DFT results

With transition-state theory on rev-vdW-DF2//r2SCAN+rVV10, we obtain for bis(ethylcyclopentadienyl)ruthenium adsorbed on a full inhibitor layer of butylphosphonic acid (bound by BuPO3H2 → PC4H10O3* + ½ H2; 5.4 per nm²) on clean W(110) (1.48 nm² supercell, gas pressure 10 Pa) (remark: not checked against measurements; with estimated vibrations) a log10 of the equilibrium fractional coverage by the intact molecule, ignoring reactions (250 °C) of -10.4.

With transition-state theory on HSE06-D3(BJ)//r2SCAN+rVV10, we obtain for (cyclopentadienyl)tris(dimethylamido)hafnium adsorbed on a full inhibitor layer of (dimethylamino)trimethylsilane (bound by SiMe3(NMe2) + H* → SiC3H9* + C2H7N; 2.8 per nm²), less one molecule per cell, on amorphous SiO2 surface bearing 4.1 OH groups per nm² (1.45 nm² supercell, gas pressure 10 Pa) (remark: not checked against measurements; one patch of a glass that a learned potential made; the slab has a lower form; with estimated vibrations) a log10 of the equilibrium fractional coverage by the intact molecule, ignoring reactions (250 °C) of -8.2.

With transition-state theory on optB88-vdW//r2SCAN+rVV10, we obtain for tricarbonyl(trimethylenemethane)ruthenium adsorbed on a full inhibitor layer of hexanethiol (bound by HexSH → C6H13S* + ½ H2; 5.7 per nm²), less one molecule per cell, on clean Ru(0001) (1.57 nm² supercell, gas pressure 10 Pa) (remark: not checked against measurements; with estimated vibrations) a log10 of the equilibrium fractional coverage by the intact molecule, ignoring reactions (250 °C) of -6.9.

Calculations on 1,2-ethanedithiol adsorbed on amorphous Si3N4, surface groups: 4.3 NH2/nm² + 4.3 NH/nm² (1.16 nm² supercell, gas pressure 10 Pa) with transition-state theory on ωB97M-V//r2SCAN+rVV10 (remark: not checked against measurements; one patch of a glass that a learned potential made; the slab has a lower form) yield a log10 of the equilibrium fractional coverage by the intact molecule, ignoring reactions (250 °C) of -5.3.